Computed values

Formula; Symmetry; Case; Theory; Remark; Result
α-GaN; -; pair made of a B substitutional on Ga and an interstitial Be atom, most favourable atomic arrangement for each defect charge; HSE06; not checked against measurements; "lowest principal value of the force dipole tensor at defect charge q = 0 (positive when it dilates the crystal) -6.2 eV; P2 (q = 0), elastic dipole tensor eigenvalue with P1 ≤ P2 ≤ P3 (positive for expansion) -6.0 eV; largest principal value of the elastic dipole tensor in charge state 0 (positive for lattice expansion) 24.6 eV"
wurtzite ZnO; P63mc; Ir on Zn's site, in its lowest form at each charge; DD-r²SCAN; not checked against measurements; "P_min (q = +1, EF at VBM), lowest principal value of the elastic dipole tensor Pij (P > 0 for expansion) 3.9 eV; elastic dipole tensor, middle principal component, q = +1, EF at VBM, positive if the defect expands the lattice 9.0 eV; elastic dipole tensor, max. principal value (q = +1, EF at VBM, > 0 for expansion) 13.4 eV"
cubic In2O3; -; pair made of a Ga substitutional on In and a N substitutional on O, most favourable atomic arrangement for each defect charge; r2SCAN; not checked against measurements; "P_min (q = +1, EF at VBM), lowest principal value of the elastic dipole tensor Pij (P > 0 for expansion) -12.6 eV; elastic dipole tensor, middle principal component, q = +1, EF at VBM, positive if the defect expands the lattice -4.3 eV; elastic dipole tensor, max. principal value (q = +1, EF at VBM, > 0 for expansion) 3.3 eV"
diamond cubic Si; -; pair made of Pt at a substitutional site and Te at a substitutional site, most favourable atomic arrangement for each defect charge; HSE06; -; "P_min (q = +1, EF at VBM), lowest principal value of the elastic dipole tensor Pij (P > 0 for expansion) -1.2 eV; elastic dipole tensor, middle principal component, q = +1, EF at VBM, positive if the defect expands the lattice 6.7 eV; elastic dipole tensor, max. principal value (q = +1, EF at VBM, > 0 for expansion) 15.0 eV"
β-Ga2O3; C2/m; Ca on Ga's site next to interstitial Li, in its lowest form at each charge; HSE06; not checked against measurements; "lowest principal value of the force dipole tensor at defect charge q = 0 (positive when it dilates the crystal) 12.4 eV; P2 (q = 0), elastic dipole tensor eigenvalue with P1 ≤ P2 ≤ P3 (positive for expansion) 21.2 eV; largest principal value of the elastic dipole tensor in charge state 0 (positive for lattice expansion) 25.9 eV"
ZrSiO4; I4_1/amd, #141; interstitial In atom, in the lowest-lying minimum on its diffusion path; HSE06; "a rival form or path lies close; not checked against measurements"; "P_min (q = +3, EF at VBM), lowest principal value of the elastic dipole tensor Pij (P > 0 for expansion) 20.5 eV; elastic dipole tensor, middle principal component, q = +3, EF at VBM, positive if the defect expands the lattice 24.2 eV; elastic dipole tensor, max. principal value (q = +3, EF at VBM, > 0 for expansion) 37.0 eV"
α-Al2O3; R-3c; Mg on Al's site next to Si on Al's site, in its lowest form at each charge; DD-r²SCAN; not checked against measurements; "lowest principal value of the force dipole tensor at defect charge q = 0 (positive when it dilates the crystal) 1.3 eV; P2 (q = 0), elastic dipole tensor eigenvalue with P1 ≤ P2 ≤ P3 (positive for expansion) 1.3 eV; largest principal value of the elastic dipole tensor in charge state 0 (positive for lattice expansion) 1.4 eV"
fcc Al; -; Au-vacancy complex, in the lowest-lying minimum on its diffusion path; r2SCAN; "a rival form or path lies close; the same calculation in PBEsol missed its lab check"; "lowest eigenvalue of the elastic dipole tensor (positive for lattice expansion) -3.6 eV; P2, elastic dipole tensor eigenvalue with P1 ≤ P2 ≤ P3 (positive for expansion) -2.0 eV; largest eigenvalue of the defect force-dipole tensor (positive when the defect expands the lattice) -2.0 eV"
cubic GaAs; -; interstitial Ge atom, in the lowest-lying minimum on its diffusion path; r2SCAN; this method missed its lab check; "lowest principal value of the force dipole tensor at defect charge q = 0 (positive when it dilates the crystal) 7.8 eV; P2 (q = 0), elastic dipole tensor eigenvalue with P1 ≤ P2 ≤ P3 (positive for expansion) 10.7 eV; largest principal value of the elastic dipole tensor in charge state 0 (positive for lattice expansion) 21.5 eV"
BN; F-43m, #216; pair made of a C substitutional on B and an O substitutional on N, most favourable atomic arrangement for each defect charge; DD-r²SCAN; not checked against measurements; "lowest principal value of the force dipole tensor at defect charge q = 0 (positive when it dilates the crystal) -6.1 eV; P2 (q = 0), elastic dipole tensor eigenvalue with P1 ≤ P2 ≤ P3 (positive for expansion) -6.1 eV; largest principal value of the elastic dipole tensor in charge state 0 (positive for lattice expansion) 24.5 eV"
α-quartz GeO2; P3_121, #152; Mg substitutional on Ge, most favourable atomic arrangement for each defect charge; r2SCAN; not checked against measurements; "P_min (q = -2, EF at VBM), lowest principal value of the elastic dipole tensor Pij (P > 0 for expansion) -0.7 eV; elastic dipole tensor, middle principal component, q = -2, EF at VBM, positive if the defect expands the lattice 0.6 eV; elastic dipole tensor, max. principal value (q = -2, EF at VBM, > 0 for expansion) 3.1 eV"
4H-SiC; -; pair made of a Si-on-C antisite and a C-site vacancy, most favourable atomic arrangement for each defect charge; r2SCAN; not checked against measurements; "lowest principal value of the force dipole tensor at defect charge q = 0 (positive when it dilates the crystal) 8.9 eV; P2 (q = 0), elastic dipole tensor eigenvalue with P1 ≤ P2 ≤ P3 (positive for expansion) 9.7 eV; largest principal value of the elastic dipole tensor in charge state 0 (positive for lattice expansion) 36.6 eV"
rhombohedral LaAlO3; R-3c, #167; pair made of a Hf substitutional on Al and a La-site vacancy, most favourable atomic arrangement for each defect charge; HSE06; "rough, as the host's stress is far from linear; the supercell may bias an open shell's anisotropy; not checked against measurements"; "P_min (q = -1, EF at VBM), lowest principal value of the elastic dipole tensor Pij (P > 0 for expansion) 6.7 eV; elastic dipole tensor, middle principal component, q = -1, EF at VBM, positive if the defect expands the lattice 23.1 eV; elastic dipole tensor, max. principal value (q = -1, EF at VBM, > 0 for expansion) 23.9 eV"
diamond-cubic Ge; Fd-3m, #227; pair made of B at a substitutional site and S at a substitutional site, most favourable atomic arrangement for each defect charge; DD-r²SCAN; -; "P_min (q = +1, EF at VBM), lowest principal value of the elastic dipole tensor Pij (P > 0 for expansion) -9.9 eV; elastic dipole tensor, middle principal component, q = +1, EF at VBM, positive if the defect expands the lattice -9.9 eV; elastic dipole tensor, max. principal value (q = +1, EF at VBM, > 0 for expansion) 1.5 eV"
α-quartz SiO2; -; pair made of a C substitutional on O and an interstitial Cu atom, most favourable atomic arrangement for each defect charge; HSE06; "the spin is unsure; the supercell may bias an open shell's anisotropy; not checked against measurements"; "P_min (q = +1, EF at VBM), lowest principal value of the elastic dipole tensor Pij (P > 0 for expansion) 1.8 eV; elastic dipole tensor, middle principal component, q = +1, EF at VBM, positive if the defect expands the lattice 1.9 eV; elastic dipole tensor, max. principal value (q = +1, EF at VBM, > 0 for expansion) 7.3 eV"
zinc-blende ZnSe; -; pair made of a Cl substitutional on Se and an In substitutional on Zn, most favourable atomic arrangement for each defect charge; r2SCAN; "the pair may not be bound; not checked against measurements"; "P_min (q = +2, EF at VBM), lowest principal value of the elastic dipole tensor Pij (P > 0 for expansion) 8.8 eV; elastic dipole tensor, middle principal component, q = +2, EF at VBM, positive if the defect expands the lattice 9.7 eV; elastic dipole tensor, max. principal value (q = +2, EF at VBM, > 0 for expansion) 9.7 eV"
HfZrO4; Pc, #7; pair made of a Sc substitutional on Hf and a Ta substitutional on Hf, ordered alloy, ground-state structure in each charge state; r2SCAN; not checked against measurements; "lowest principal value of the force dipole tensor at defect charge q = 0 (positive when it dilates the crystal) -5.6 eV; P2 (q = 0), elastic dipole tensor eigenvalue with P1 ≤ P2 ≤ P3 (positive for expansion) -3.9 eV; largest principal value of the elastic dipole tensor in charge state 0 (positive for lattice expansion) -2.5 eV"
monoclinic HfO2; -; pair made of a Lu substitutional on Hf and an interstitial Li atom, most favourable atomic arrangement for each defect charge; DD-r²SCAN; "the supercell may bias an open shell's anisotropy; not checked against measurements"; "P_min (q = +1, EF at VBM), lowest principal value of the elastic dipole tensor Pij (P > 0 for expansion) 5.1 eV; elastic dipole tensor, middle principal component, q = +1, EF at VBM, positive if the defect expands the lattice 8.1 eV; elastic dipole tensor, max. principal value (q = +1, EF at VBM, > 0 for expansion) 17.4 eV"
wurtzite AlN; -; pair made of an O substitutional on N and a Sc substitutional on Al, most favourable atomic arrangement for each defect charge; r2SCAN; not checked against measurements; "P_min (q = -1, EF at VBM), lowest principal value of the elastic dipole tensor Pij (P > 0 for expansion) 9.2 eV; elastic dipole tensor, middle principal component, q = -1, EF at VBM, positive if the defect expands the lattice 19.1 eV; elastic dipole tensor, max. principal value (q = -1, EF at VBM, > 0 for expansion) 21.2 eV"
monoclinic ZrO2; -; pair made of an Al substitutional on Zr and a Cl substitutional on O, most favourable atomic arrangement for each defect charge; HSEsol; "the supercell may bias an open shell's anisotropy; unreliable, as a carrier is only weakly bound; not checked against measurements"; "P_min (q = -1, EF at VBM), lowest principal value of the elastic dipole tensor Pij (P > 0 for expansion) -2.6 eV; elastic dipole tensor, middle principal component, q = -1, EF at VBM, positive if the defect expands the lattice 8.6 eV; elastic dipole tensor, max. principal value (q = -1, EF at VBM, > 0 for expansion) 14.3 eV"
zinc-blende GaP; -; interstitial Ge atom, in the lowest-lying minimum on its diffusion path; PBEsol; "a rival form or path lies close; not checked against measurements"; "lowest principal value of the force dipole tensor at defect charge q = 0 (positive when it dilates the crystal) 5.6 eV; P2 (q = 0), elastic dipole tensor eigenvalue with P1 ≤ P2 ≤ P3 (positive for expansion) 11.9 eV; largest principal value of the elastic dipole tensor in charge state 0 (positive for lattice expansion) 21.8 eV"
body-centered cubic Ta; -; Pd-vacancy complex, in the lowest-lying minimum on its diffusion path; RPBE; the same calculation in PBEsol missed its lab check; "lowest eigenvalue of the elastic dipole tensor (positive for lattice expansion) -14.0 eV; P2, elastic dipole tensor eigenvalue with P1 ≤ P2 ≤ P3 (positive for expansion) -14.0 eV; largest eigenvalue of the defect force-dipole tensor (positive when the defect expands the lattice) -13.3 eV"
CuAu-I ordered InGaAs2; P-4m2, #115; pair made of a S substitutional on As and a Zn substitutional on Ga, ordered alloy, ground-state structure in each charge state; DD-r²SCAN; not checked against measurements; "lowest principal value of the force dipole tensor at defect charge q = 0 (positive when it dilates the crystal) -2.4 eV; P2 (q = 0), elastic dipole tensor eigenvalue with P1 ≤ P2 ≤ P3 (positive for expansion) -2.1 eV; largest principal value of the elastic dipole tensor in charge state 0 (positive for lattice expansion) -1.2 eV"
Si2N2O; Cmc2_1, #36; pair made of a B substitutional on Si and a C substitutional on N, most favourable atomic arrangement for each defect charge; r2SCAN; "the pair may not be bound; not checked against measurements"; "P_min (q = -2, EF at VBM), lowest principal value of the elastic dipole tensor Pij (P > 0 for expansion) -0.3 eV; elastic dipole tensor, middle principal component, q = -2, EF at VBM, positive if the defect expands the lattice 3.9 eV; elastic dipole tensor, max. principal value (q = -2, EF at VBM, > 0 for expansion) 4.9 eV"